RbYbBr₃ [Pm3̄m, No. 221]
functional: GGA-PBEsol
remark: 4f levels left out
Voigt–Reuss–Hill shear modulus: 13.08 GPa
VRH-averaged elastic modulus E: 33.47 GPa
C11: 60.29 GPa
C12: 7.75 GPa
C44: 7.87 GPa